{"formula": "NbV3O10", "sg": "Pm", "xc": "HSE06+D3(BJ)", "remark": "doubtful: the cell and its end members may not have kept one structure", "energy of mixing from V2O5 and Nb2O5 in the Pmmn structure [meV/atom]": 20.31}
{"formula": "Nb3VO10", "sg": "Pm", "xc": "MACE-MPA-0+D3(BJ) (machine-learned potential)", "remark": "doubtful: the cell and its end members may not have kept one structure", "energy of mixing from V2O5 and Nb2O5 in the Pmmn structure [meV/atom]": 6.604}